Relaxed structures from a DFT study of Ge on Si's site at the Si core of the basal 90° Shockley partial in SiC (P63mc)

They can include metastable forms and reference structures, such as a clean host or a free molecule. Learned potentials proposed many of the starting structures, and made any amorphous part.

The defect in the dipole's cell (C448GeSi447, charge +2), relaxed in r2SCAN:
896
Lattice="19.5527 -20.1928 -1.5565 17.7566 20.1928 1.5522 0 0 12.3107" pbc="T T T"
Si 8.975 -2.384 -0.185
C 8.89 -5.501 -0.063
C 17.566 -17.966 -0.004
Si 19.369 -17.341 -0.003
C 19.449 -15.45 -0.006
Si 15.939 -14.791 -0.009
Si 21.243 -14.824 -0.008
C 15.967 -12.906 -0.009
C 21.281 -12.922 -0.011
Si 14.205 -12.272 -0.01
Si 19.511 -12.288 -0.01
Si 24.852 -12.313 -0.019
C 14.203 -10.402 -0.011
C 19.52 -10.397 -0.01
C 24.865 -10.4 -0.014
Si 12.429 -9.785 -0.014
Si 17.742 -9.765 -0.01
Si 23.083 -9.76 -0.012
Si 28.433 -9.768 -0.017
C 12.412 -7.914 -0.019
C 17.721 -7.873 -0.01
C 23.076 -7.847 -0.011
C 28.442 -7.835 -0.011
Si 8.883 -7.348 -0.036
Si 14.172 -7.28 -0.012
Si 19.49 -7.242 -0.01
Si 24.857 -7.207 -0.011
Si 30.235 -7.216 -0.017
C 14.131 -5.405 -0.009
C 19.439 -5.351 -0.009
C 24.829 -5.289 -0.007
C 30.26 -5.292 -0.019
Si 10.645 -4.884 -0.019
Si 5.409 -4.81 -0.02
Si 15.875 -4.747 -0.007
Si 21.202 -4.709 -0.011
Si 32.082 -4.699 -0.009
Si 26.617 -4.636 0.021
C 10.654 -3.054 -0.009
C 5.49 -2.924 -0.017
C 15.777 -2.857 -0.001
C 21.093 -2.811 -0.014
C 32.16 -2.788 -0.011
Si 13.99 -2.253 0.002
Si 3.79 -2.237 0.014
Si 19.268 -2.199 -0.008
Si 24.64 -2.136 -0.002
Si 30.379 -2.12 -0.026
C 13.788 -0.366 0.026
C 19.065 -0.313 -0.005
C 35.993 -0.304 0.012
C 26.563 -2.693 0.072
C 4.052 -0.345 0.075
Si 5.933 0.244 0.125
Si 11.992 0.229 0.07
Si 27.222 0.557 0.271
Si 9.407 0.205 1.202
C 8.072 -3.026 1.363
Ge 25.119 0.536 1.426
C 8.968 2.095 1.413
C 20.226 -17.981 1.538
C 22.116 -15.467 1.532
C 16.797 -15.435 1.532
Si 23.919 -14.852 1.523
Si 18.583 -14.807 1.531
C 13.32 -12.89 1.53
C 18.619 -12.914 1.529
C 23.952 -12.94 1.522
Si 16.855 -12.281 1.529
Si 22.178 -12.297 1.526
C 11.549 -10.408 1.527
C 16.858 -10.4 1.528
C 22.19 -10.396 1.527
C 27.539 -10.411 1.522
Si 9.772 -9.8 1.523
Si 15.084 -9.774 1.527
Si 20.408 -9.763 1.528
Si 25.76 -9.761 1.524
C 9.765 -7.939 1.511
C 15.063 -7.893 1.526
C 20.392 -7.863 1.529
C 25.762 -7.835 1.528
Si 11.53 -7.321 1.526
Si 16.825 -7.256 1.529
Si 22.167 -7.229 1.528
Si 27.548 -7.2 1.532
C 6.257 -5.453 1.516
C 11.51 -5.462 1.529
C 16.774 -5.371 1.531
C 22.122 -5.331 1.529
C 27.556 -5.272 1.542
Si 8.03 -4.874 1.457
Si 13.243 -4.785 1.529
Si 18.527 -4.727 1.53
Si 23.893 -4.683 1.53
Si 29.383 -4.674 1.532
C 2.886 -2.87 1.544
C 13.169 -2.895 1.541
C 18.417 -2.833 1.532
C 23.785 -2.781 1.534
C 29.449 -2.766 1.536
Si 6.373 -2.356 1.527
Si 11.397 -2.309 1.526
Si 16.611 -2.216 1.54
Si 21.94 -2.178 1.531
Si 33.107 -2.185 1.535
C 21.708 -0.292 1.529
C 33.31 -0.284 1.531
Si 19.896 0.33 1.538
Si 35.15 0.339 1.543
Si 29.925 0.408 1.51
C 14.384 2.177 1.549
C 19.729 2.221 1.539
C 30.08 2.285 1.55
C 24.908 2.455 1.541
Si 5.182 2.796 1.546
Si 10.753 2.756 1.515
Si 16.154 2.821 1.544
Si 21.466 2.87 1.535
Si 31.859 2.903 1.54
C 5.247 4.697 1.537
C 10.688 4.659 1.531
C 16.069 4.712 1.541
C 21.397 4.752 1.542
C 31.916 4.779 1.545
Si 7.056 5.306 1.509
Si 12.469 5.313 1.539
Si 17.837 5.356 1.54
Si 23.141 5.417 1.544
Si 28.427 5.472 1.545
C 7.076 7.228 1.527
C 12.444 7.225 1.54
C 17.799 7.251 1.542
C 23.118 7.29 1.544
C 28.428 7.327 1.544
Si 10.654 7.849 1.537
Si 16.012 7.869 1.542
Si 21.338 7.893 1.542
Si 26.65 7.927 1.545
C 10.658 9.77 1.542
C 16.007 9.764 1.544
C 21.328 9.769 1.542
C 26.644 9.782 1.537
Si 14.23 10.398 1.544
Si 19.557 10.398 1.543
Si 24.866 10.39 1.539
C 14.251 12.308 1.549
C 19.572 12.288 1.546
C 24.866 12.255 1.535
Si 16.041 12.927 1.549
Si 21.347 12.902 1.543
C 21.389 14.783 1.545
Si 27.652 -2.132 1.572
C 11.157 -0.42 1.592
C 1.34 -0.317 1.557
C 16.397 -0.331 1.556
C 28.176 -0.254 1.634
Si 3.152 0.303 1.572
Si 14.572 0.285 1.582
C 3.35 2.194 1.554
Si 26.645 3.051 1.553
C 26.665 4.878 1.56
C 16.095 14.824 1.553
Si 17.893 15.449 1.552
C 18 17.347 1.561
Si 16.254 17.991 1.56
C 6.745 -0.521 1.76
C 8.277 -0.525 2.472
Si 8.809 -2.355 2.906
Si 8.883 -7.335 3.045
C 8.879 -5.477 3.02
Si 10.618 -4.828 3.049
Si 7.942 2.718 2.972
C 7.953 4.641 3.026
C 17.566 -17.966 3.072
Si 19.368 -17.34 3.074
C 19.448 -15.449 3.07
Si 15.946 -14.785 3.072
Si 21.241 -14.823 3.068
C 15.969 -12.904 3.069
C 21.28 -12.921 3.066
Si 14.206 -12.274 3.07
Si 19.51 -12.288 3.068
Si 24.854 -12.315 3.058
C 14.205 -10.406 3.066
C 19.519 -10.397 3.067
C 24.866 -10.401 3.063
Si 12.432 -9.79 3.064
Si 17.742 -9.767 3.067
Si 23.084 -9.76 3.065
Si 28.433 -9.768 3.064
C 12.419 -7.924 3.059
C 17.72 -7.875 3.067
C 23.077 -7.847 3.067
C 28.442 -7.835 3.072
Si 14.174 -7.281 3.063
Si 19.489 -7.243 3.068
Si 24.859 -7.207 3.067
Si 30.236 -7.22 3.075
C 14.134 -5.406 3.064
C 19.437 -5.353 3.069
C 24.835 -5.29 3.067
C 30.262 -5.297 3.084
Si 5.41 -4.816 3.066
Si 15.875 -4.746 3.07
Si 21.2 -4.712 3.068
Si 32.086 -4.707 3.077
Si 26.624 -4.635 3.071
C 5.495 -2.938 3.074
C 10.576 -2.935 3.056
C 15.773 -2.853 3.076
C 21.085 -2.817 3.068
C 32.166 -2.795 3.086
C 26.586 -2.682 3.07
Si 3.785 -2.247 3.083
Si 13.98 -2.247 3.084
Si 19.263 -2.2 3.072
Si 30.387 -2.156 3.089
Si 24.68 -2.143 3.053
C 13.702 -0.366 3.139
C 3.971 -0.349 3.113
C 19.054 -0.315 3.071
C 24.393 -0.265 3.067
C 35.992 -0.303 3.083
C 30.68 -0.249 3.082
Si 5.766 0.241 3.148
Si 0.505 0.321 3.099
Si 17.248 0.311 3.084
Si 22.539 0.363 3.059
Si 32.549 0.38 3.083
Si 27.538 0.585 3.135
C 6.067 2.131 3.069
C 11.663 2.12 3.086
C 17.073 2.204 3.08
C 22.36 2.249 3.078
C 32.688 2.257 3.088
C 27.496 2.384 3.106
Si 2.487 2.831 3.096
Si 13.454 2.781 3.089
Si 18.824 2.845 3.077
Si 34.485 2.875 3.085
Si 24.06 2.956 3.094
Si 29.269 2.981 3.069
C 13.378 4.68 3.08
C 18.742 4.731 3.079
C 24.028 4.816 3.099
C 29.289 4.827 3.086
Si 9.759 5.276 3.065
Si 15.157 5.334 3.081
Si 20.498 5.378 3.079
Si 31.063 5.433 3.082
Si 25.776 5.463 3.101
C 9.758 7.206 3.075
C 15.122 7.238 3.081
C 20.464 7.265 3.08
C 25.769 7.32 3.088
Si 7.978 7.858 3.069
Si 13.333 7.857 3.081
Si 18.681 7.88 3.08
Si 23.99 7.914 3.083
Si 29.31 7.928 3.083
C 13.332 9.765 3.083
C 18.672 9.766 3.082
C 23.983 9.775 3.079
Si 11.554 10.412 3.081
Si 16.898 10.398 3.083
Si 22.209 10.396 3.08
C 11.569 12.339 3.085
C 16.919 12.297 3.086
C 22.217 12.274 3.08
Si 13.367 12.945 3.086
Si 18.7 12.918 3.085
Si 23.99 12.873 3.074
C 18.753 14.809 3.089
C 13.41 14.851 3.089
Si 20.54 15.429 3.086
Si 15.222 15.464 3.091
C 15.318 17.368 3.096
Si 18.911 17.979 3.099
Si 11.821 0.22 3.187
Si 8.34 0.214 4.294
C 8.058 -3.005 4.496
C 8.796 2.081 4.503
C 20.226 -17.979 4.611
Si 22.038 -17.359 4.614
C 22.116 -15.465 4.606
C 16.799 -15.435 4.61
Si 23.919 -14.851 4.598
Si 18.584 -14.807 4.61
C 13.321 -12.889 4.609
C 18.62 -12.914 4.607
C 23.952 -12.939 4.597
Si 16.855 -12.281 4.609
Si 22.178 -12.297 4.603
C 11.549 -10.408 4.603
C 16.858 -10.399 4.606
C 22.19 -10.395 4.605
C 27.539 -10.413 4.599
Si 9.773 -9.801 4.598
Si 15.084 -9.772 4.605
Si 20.409 -9.762 4.606
Si 25.76 -9.76 4.602
C 9.766 -7.941 4.583
C 15.062 -7.891 4.604
C 20.393 -7.862 4.606
C 25.761 -7.833 4.606
Si 11.529 -7.318 4.589
Si 16.824 -7.256 4.606
Si 22.169 -7.228 4.606
Si 27.544 -7.192 4.611
C 6.257 -5.459 4.598
C 11.508 -5.456 4.582
C 16.773 -5.371 4.608
C 22.127 -5.329 4.606
C 27.537 -5.249 4.621
Si 8.021 -4.865 4.556
Si 13.249 -4.796 4.603
Si 18.526 -4.727 4.608
Si 23.902 -4.681 4.607
Si 29.345 -4.637 4.615
C 2.889 -2.864 4.623
C 13.183 -2.917 4.612
C 18.414 -2.834 4.61
C 23.812 -2.777 4.601
C 29.352 -2.662 4.621
Si 11.416 -2.363 4.626
Si 6.377 -2.297 4.61
Si 16.611 -2.217 4.615
Si 21.947 -2.179 4.602
Si 33.127 -2.188 4.618
C 1.355 -0.317 4.645
C 16.409 -0.331 4.622
C 21.697 -0.296 4.585
C 33.345 -0.285 4.619
Si 14.596 0.287 4.639
Si 19.889 0.328 4.604
Si 35.165 0.338 4.624
Si 25.117 0.424 4.609
Si 30.159 0.541 4.622
C 3.365 2.188 4.638
C 14.4 2.18 4.622
C 19.724 2.22 4.614
C 24.962 2.297 4.625
C 30.085 2.346 4.632
Si 10.684 2.683 4.599
Si 5.202 2.781 4.63
Si 16.161 2.824 4.619
Si 21.46 2.871 4.614
Si 31.889 2.936 4.629
C 10.655 4.618 4.61
C 5.254 4.686 4.617
C 16.073 4.714 4.618
C 21.394 4.753 4.618
C 26.663 4.838 4.639
C 31.921 4.795 4.625
Si 7.063 5.292 4.588
Si 12.452 5.293 4.616
Si 17.839 5.357 4.618
Si 23.134 5.429 4.626
Si 28.424 5.454 4.633
C 7.079 7.22 4.604
C 12.436 7.214 4.618
C 17.8 7.252 4.619
C 23.114 7.297 4.623
C 28.426 7.315 4.622
Si 10.652 7.85 4.614
Si 16.013 7.869 4.619
Si 21.336 7.896 4.62
Si 26.65 7.924 4.624
C 10.658 9.77 4.619
C 16.007 9.765 4.621
C 21.327 9.77 4.619
C 26.644 9.779 4.615
Si 14.23 10.4 4.621
Si 19.556 10.399 4.621
Si 24.868 10.391 4.616
C 14.251 12.31 4.624
C 19.571 12.288 4.623
C 24.867 12.259 4.612
Si 16.041 12.928 4.625
Si 21.346 12.901 4.621
C 16.094 14.825 4.628
C 21.388 14.781 4.623
Si 17.893 15.45 4.629
C 17.999 17.35 4.636
Si 16.252 17.991 4.635
Si 27.441 -2.092 4.651
C 6.593 -0.402 4.69
C 27.104 -0.198 4.719
Si 3.18 0.298 4.67
Si 26.662 2.993 4.676
C 11.026 -0.533 4.836
C 9.484 -0.554 5.513
Si 8.975 -2.384 5.97
C 17.576 -17.966 6.148
C 19.452 -15.449 6.148
Si 21.244 -14.823 6.146
C 15.968 -12.905 6.147
C 21.282 -12.922 6.143
Si 14.207 -12.269 6.146
Si 19.512 -12.287 6.145
Si 24.853 -12.313 6.136
C 14.204 -10.4 6.143
C 19.52 -10.397 6.144
C 24.865 -10.4 6.141
Si 12.429 -9.785 6.141
Si 17.742 -9.765 6.145
Si 23.084 -9.759 6.143
Si 28.433 -9.769 6.139
C 12.412 -7.914 6.136
C 17.721 -7.874 6.144
C 23.078 -7.845 6.145
C 28.443 -7.835 6.145
Si 8.883 -7.348 6.12
Si 14.171 -7.28 6.143
Si 19.49 -7.243 6.145
Si 24.86 -7.205 6.146
Si 30.237 -7.22 6.141
C 8.89 -5.501 6.092
C 14.131 -5.405 6.146
C 19.438 -5.352 6.146
C 24.836 -5.286 6.149
C 30.264 -5.298 6.141
Si 10.645 -4.884 6.136
Si 5.409 -4.81 6.135
Si 15.875 -4.748 6.148
Si 21.201 -4.711 6.145
Si 32.088 -4.706 6.15
C 10.654 -3.054 6.146
C 5.49 -2.924 6.138
C 21.088 -2.814 6.142
C 32.171 -2.795 6.15
Si 19.265 -2.2 6.148
Si 30.39 -2.153 6.149
C 24.281 -0.264 6.097
C 30.672 -0.251 6.148
Si 22.502 0.355 6.12
C 11.69 2.121 6.142
C 22.353 2.246 6.146
Si 7.953 2.722 6.091
C 7.957 4.644 6.126
Si 9.759 5.28 6.144
Si 7.978 7.858 6.146
Si 19.373 -17.34 6.151
Si 15.941 -14.791 6.15
Si 26.624 -4.623 6.178
C 15.776 -2.857 6.155
C 26.585 -2.664 6.221
Si 13.989 -2.253 6.158
Si 3.79 -2.237 6.168
Si 24.655 -2.131 6.158
C 13.787 -0.366 6.182
C 4.052 -0.345 6.23
C 19.059 -0.314 6.151
C 36.005 -0.305 6.157
Si 11.992 0.229 6.226
Si 0.501 0.323 6.172
Si 17.241 0.311 6.165
Si 32.552 0.373 6.163
C 6.098 2.14 6.185
C 17.07 2.203 6.161
C 32.69 2.254 6.164
C 27.511 2.377 6.224
Si 13.466 2.793 6.152
Si 18.824 2.843 6.156
Si 24.061 2.946 6.157
Si 34.487 2.873 6.166
Si 29.254 2.964 6.206
C 13.383 4.687 6.155
C 18.741 4.729 6.157
C 24.029 4.808 6.154
C 29.292 4.822 6.171
Si 15.159 5.337 6.155
Si 20.497 5.377 6.158
Si 31.061 5.433 6.17
Si 25.778 5.454 6.177
C 9.758 7.208 6.152
C 15.124 7.239 6.157
C 20.463 7.264 6.159
C 25.77 7.315 6.163
Si 13.334 7.856 6.156
Si 18.681 7.88 6.159
Si 23.991 7.912 6.161
Si 29.31 7.927 6.16
C 13.334 9.763 6.158
C 18.672 9.766 6.16
C 23.984 9.775 6.156
Si 11.556 10.407 6.159
Si 16.898 10.398 6.161
Si 22.21 10.395 6.158
C 11.575 12.328 6.164
C 16.918 12.298 6.163
C 22.217 12.273 6.158
Si 13.37 12.941 6.165
Si 18.7 12.919 6.163
Si 23.991 12.87 6.153
C 13.417 14.846 6.168
C 18.753 14.81 6.166
Si 20.54 15.431 6.165
Si 15.227 15.461 6.169
C 15.33 17.364 6.174
Si 18.913 17.979 6.178
Si 5.933 0.244 6.28
Si 27.207 0.57 6.52
Si 9.406 0.205 7.357
C 8.072 -3.025 7.518
Si 8.03 -4.873 7.612
Si 25.098 0.538 7.555
C 8.968 2.095 7.569
C 20.228 -17.98 7.694
C 22.117 -15.466 7.687
C 16.805 -15.433 7.687
Si 23.92 -14.852 7.678
Si 18.586 -14.806 7.686
C 13.325 -12.88 7.685
C 18.622 -12.912 7.684
C 23.952 -12.94 7.677
Si 16.858 -12.278 7.684
Si 22.178 -12.297 7.682
C 11.549 -10.407 7.681
C 16.859 -10.398 7.683
C 22.19 -10.395 7.682
C 27.539 -10.411 7.677
Si 9.772 -9.799 7.677
Si 15.085 -9.773 7.683
Si 20.408 -9.763 7.684
Si 25.76 -9.76 7.68
C 9.765 -7.939 7.666
C 15.063 -7.892 7.681
C 20.392 -7.863 7.684
C 25.763 -7.835 7.683
Si 11.53 -7.32 7.681
Si 16.824 -7.256 7.684
Si 22.168 -7.229 7.684
Si 27.549 -7.196 7.687
C 6.256 -5.453 7.672
C 11.51 -5.462 7.684
C 16.774 -5.371 7.686
C 22.122 -5.332 7.684
C 27.558 -5.267 7.696
Si 13.243 -4.785 7.684
Si 18.527 -4.727 7.685
Si 23.894 -4.683 7.684
Si 29.386 -4.67 7.693
C 2.887 -2.87 7.699
C 13.169 -2.895 7.696
C 18.415 -2.834 7.687
C 23.787 -2.783 7.68
C 29.458 -2.764 7.698
Si 6.373 -2.356 7.683
Si 11.397 -2.309 7.681
Si 16.61 -2.217 7.695
Si 21.942 -2.18 7.681
Si 33.126 -2.187 7.696
C 11.156 -0.421 7.748
C 1.341 -0.317 7.712
C 16.395 -0.331 7.712
C 21.712 -0.294 7.674
C 33.372 -0.289 7.683
Si 3.153 0.303 7.727
Si 14.571 0.285 7.737
Si 19.898 0.329 7.689
Si 35.177 0.336 7.694
Si 29.942 0.399 7.725
C 3.35 2.194 7.709
C 14.384 2.177 7.704
C 19.729 2.22 7.693
C 30.085 2.288 7.722
C 24.916 2.385 7.701
Si 5.182 2.796 7.702
Si 10.753 2.756 7.67
Si 16.154 2.821 7.699
Si 21.466 2.869 7.691
Si 31.861 2.902 7.714
C 5.247 4.697 7.692
C 10.688 4.659 7.686
C 16.068 4.712 7.696
C 21.397 4.751 7.696
C 31.919 4.78 7.704
C 26.663 4.857 7.725
Si 7.056 5.305 7.664
Si 12.469 5.313 7.694
Si 17.836 5.356 7.696
Si 23.142 5.412 7.703
Si 28.423 5.47 7.707
C 7.076 7.228 7.682
C 12.444 7.225 7.696
C 17.798 7.251 7.697
C 23.119 7.287 7.699
C 28.425 7.327 7.698
Si 10.655 7.849 7.693
Si 16.012 7.869 7.697
Si 21.339 7.892 7.697
Si 26.649 7.926 7.701
C 10.658 9.77 7.697
C 16.007 9.764 7.699
C 21.328 9.768 7.697
C 26.644 9.781 7.692
Si 14.23 10.398 7.699
Si 19.557 10.398 7.698
Si 24.866 10.391 7.694
C 14.251 12.307 7.703
C 19.572 12.288 7.701
C 24.866 12.255 7.69
Si 16.042 12.926 7.703
Si 21.347 12.901 7.698
C 16.096 14.823 7.707
C 21.389 14.783 7.7
Si 17.894 15.448 7.707
C 18.003 17.346 7.714
Si 16.258 17.99 7.714
Si 27.666 -2.097 7.753
Si 26.654 3.012 7.756
C 6.744 -0.521 7.915
C 28.173 -0.234 7.877
C 8.276 -0.525 8.627
Si 8.808 -2.355 9.061
C 24.421 -0.24 9.136
Si 7.942 2.718 9.128
C 17.572 -17.965 9.228
Si 19.368 -17.34 9.23
C 19.45 -15.448 9.226
Si 15.951 -14.777 9.226
Si 21.241 -14.822 9.224
C 15.976 -12.897 9.224
C 21.28 -12.921 9.221
Si 14.21 -12.271 9.224
Si 19.511 -12.287 9.223
Si 24.854 -12.315 9.214
C 14.206 -10.402 9.223
C 19.519 -10.396 9.223
C 24.866 -10.401 9.219
Si 12.432 -9.789 9.219
Si 17.742 -9.766 9.223
Si 23.084 -9.76 9.221
Si 28.433 -9.767 9.219
C 12.418 -7.924 9.214
C 17.72 -7.874 9.223
C 23.077 -7.847 9.222
C 28.442 -7.833 9.227
Si 8.883 -7.334 9.2
Si 14.174 -7.281 9.218
Si 19.489 -7.243 9.223
Si 24.859 -7.207 9.221
Si 30.236 -7.216 9.232
C 8.879 -5.476 9.175
C 14.134 -5.405 9.219
C 19.437 -5.353 9.224
C 24.835 -5.292 9.22
C 30.264 -5.293 9.242
Si 5.409 -4.815 9.221
Si 10.618 -4.828 9.204
Si 15.875 -4.746 9.225
Si 21.2 -4.711 9.222
Si 32.091 -4.707 9.234
Si 26.622 -4.63 9.224
C 5.495 -2.938 9.23
C 10.576 -2.935 9.211
C 15.773 -2.853 9.232
C 21.086 -2.816 9.22
C 32.184 -2.807 9.242
C 26.577 -2.689 9.22
Si 3.785 -2.247 9.239
Si 13.98 -2.247 9.24
Si 19.265 -2.201 9.225
Si 24.685 -2.127 9.19
Si 30.419 -2.122 9.237
C 19.057 -0.315 9.223
C 30.828 -0.253 9.197
C 36.002 -0.304 9.243
Si 17.25 0.312 9.238
Si 22.555 0.362 9.196
Si 32.573 0.361 9.229
C 6.066 2.131 9.225
C 11.663 2.12 9.241
C 17.073 2.204 9.235
C 22.356 2.247 9.231
C 32.711 2.253 9.24
Si 13.454 2.781 9.244
Si 18.824 2.844 9.231
Si 24.064 2.936 9.249
Si 34.49 2.874 9.24
C 7.953 4.641 9.182
C 13.378 4.68 9.235
C 18.742 4.73 9.233
C 24.03 4.804 9.25
C 29.299 4.855 9.239
Si 9.759 5.276 9.22
Si 15.157 5.334 9.236
Si 20.497 5.377 9.234
Si 31.071 5.444 9.241
C 9.758 7.206 9.23
C 15.123 7.238 9.236
C 20.463 7.264 9.235
C 25.768 7.319 9.243
Si 7.978 7.858 9.225
Si 13.333 7.857 9.237
Si 18.681 7.88 9.235
Si 23.99 7.914 9.237
Si 29.311 7.928 9.238
C 13.333 9.765 9.239
C 18.672 9.766 9.237
C 23.983 9.776 9.233
Si 11.554 10.412 9.238
Si 16.898 10.398 9.238
Si 22.209 10.396 9.235
C 11.57 12.338 9.242
C 16.919 12.297 9.241
C 22.216 12.274 9.236
Si 13.369 12.942 9.242
Si 18.7 12.918 9.241
Si 23.99 12.873 9.229
C 13.414 14.846 9.246
C 18.753 14.808 9.244
Si 20.54 15.428 9.242
Si 15.227 15.46 9.247
C 13.702 -0.366 9.294
C 3.969 -0.349 9.27
Si 5.765 0.241 9.304
Si 11.821 0.22 9.343
Si 0.508 0.321 9.256
C 27.527 2.384 9.293
Si 2.488 2.831 9.252
Si 29.277 3.01 9.254
Si 25.776 5.46 9.256
C 15.331 17.362 9.251
Si 18.912 17.978 9.254
Si 27.878 0.576 9.583
Si 8.34 0.214 10.45
Si 29.972 0.543 10.638
C 9.766 -7.941 10.739
Si 11.529 -7.318 10.744
C 11.508 -5.456 10.737
Si 8.021 -4.865 10.711
C 8.057 -3.005 10.652
C 23.812 -2.774 10.742
C 21.705 -0.294 10.729
Si 25.11 0.392 10.727
C 8.796 2.081 10.659
Si 7.063 5.292 10.744
C 20.224 -17.979 10.769
Si 22.036 -17.359 10.77
C 22.115 -15.465 10.762
C 16.801 -15.435 10.765
Si 23.919 -14.851 10.754
Si 18.584 -14.808 10.765
C 13.322 -12.887 10.763
C 18.621 -12.914 10.763
C 23.951 -12.94 10.753
Si 16.857 -12.278 10.764
Si 22.178 -12.297 10.759
C 11.549 -10.407 10.758
C 16.859 -10.398 10.763
C 22.19 -10.396 10.76
C 27.538 -10.412 10.754
Si 9.773 -9.801 10.752
Si 15.084 -9.772 10.761
Si 20.409 -9.762 10.761
Si 25.76 -9.76 10.758
C 15.062 -7.89 10.76
C 20.393 -7.861 10.762
C 25.761 -7.833 10.761
Si 16.824 -7.255 10.762
Si 22.169 -7.228 10.761
Si 27.544 -7.189 10.765
C 6.257 -5.459 10.753
C 16.774 -5.371 10.764
C 22.126 -5.328 10.761
C 27.535 -5.249 10.775
Si 13.249 -4.796 10.758
Si 18.527 -4.727 10.763
Si 23.902 -4.679 10.755
Si 29.339 -4.618 10.765
C 2.889 -2.864 10.78
C 13.183 -2.917 10.768
C 18.416 -2.833 10.766
C 29.337 -2.633 10.765
Si 11.416 -2.363 10.781
Si 6.377 -2.297 10.766
Si 16.613 -2.217 10.77
Si 21.95 -2.177 10.752
Si 33.132 -2.182 10.773
Si 27.386 -2.079 10.812
C 6.593 -0.402 10.845
C 1.353 -0.317 10.806
C 16.412 -0.331 10.777
C 33.363 -0.286 10.779
Si 3.179 0.298 10.828
Si 14.598 0.287 10.795
Si 19.895 0.329 10.754
Si 35.163 0.338 10.783
C 3.364 2.188 10.794
C 14.4 2.18 10.777
C 19.722 2.22 10.769
C 24.957 2.288 10.781
C 30.141 2.392 10.779
Si 10.684 2.683 10.754
Si 5.202 2.782 10.786
Si 16.162 2.824 10.774
Si 21.458 2.869 10.767
Si 31.895 2.942 10.777
Si 26.658 2.992 10.808
C 10.655 4.618 10.765
C 5.254 4.687 10.772
C 16.073 4.713 10.773
C 21.393 4.753 10.772
C 26.66 4.844 10.797
C 31.939 4.809 10.777
Si 12.452 5.293 10.771
Si 17.839 5.357 10.773
Si 23.133 5.429 10.774
Si 28.423 5.46 10.784
C 7.079 7.22 10.76
C 12.436 7.214 10.773
C 17.8 7.252 10.774
C 23.113 7.298 10.774
C 28.425 7.322 10.779
Si 10.652 7.85 10.77
Si 16.013 7.869 10.775
Si 21.336 7.896 10.774
Si 26.65 7.928 10.778
C 10.658 9.77 10.774
C 16.008 9.765 10.776
C 21.326 9.771 10.774
C 26.644 9.782 10.769
Si 14.23 10.4 10.777
Si 19.555 10.399 10.776
Si 24.867 10.393 10.771
C 14.252 12.309 10.78
C 19.57 12.288 10.779
C 24.867 12.26 10.767
Si 16.042 12.926 10.781
Si 21.346 12.901 10.776
C 16.096 14.823 10.785
C 21.388 14.781 10.778
Si 17.894 15.449 10.785
C 18.004 17.348 10.792
Si 16.257 17.991 10.793
C 26.885 -0.236 10.92
C 11.026 -0.534 10.991
C 9.484 -0.554 11.668
C 24.236 -0.288 12.213
C 30.646 -0.222 12.248
Si 7.953 2.722 12.247
Si 0.495 0.323 12.333
Si 17.244 0.311 12.32
Si 22.493 0.354 12.28
Si 32.496 0.373 12.285
C 6.097 2.14 12.341
C 11.69 2.121 12.297
C 17.071 2.203 12.316
C 22.348 2.247 12.302
C 32.695 2.255 12.316
Si 13.466 2.793 12.308
Si 18.824 2.842 12.311
Si 34.483 2.871 12.318
Si 24.052 2.956 12.294
Si 29.272 2.965 12.319
C 7.957 4.644 12.281
C 13.383 4.687 12.31
C 18.742 4.729 12.312
C 24.024 4.818 12.303
C 29.292 4.826 12.323
Si 9.759 5.28 12.3
Si 15.16 5.337 12.311
Si 20.498 5.376 12.312
Si 31.065 5.434 12.314
Si 25.773 5.466 12.321
C 9.758 7.208 12.307
C 15.124 7.239 12.313
C 20.464 7.264 12.314
C 25.768 7.323 12.317
Si 7.978 7.858 12.302
Si 13.334 7.856 12.311
Si 18.681 7.879 12.314
Si 23.989 7.915 12.314
Si 29.312 7.929 12.314
C 13.334 9.763 12.314
C 18.672 9.766 12.315
C 23.982 9.777 12.311
Si 11.556 10.408 12.314
Si 16.898 10.398 12.316
Si 22.209 10.396 12.313
C 11.575 12.328 12.319
C 16.918 12.298 12.32
C 22.216 12.273 12.313
Si 13.371 12.941 12.321
Si 18.7 12.919 12.319
Si 23.991 12.87 12.308
C 13.418 14.844 12.326
C 18.753 14.81 12.322
Si 20.54 15.431 12.321
Si 15.227 15.461 12.325
C 15.334 17.362 12.331
Si 18.913 17.979 12.335
C 27.512 2.371 12.36
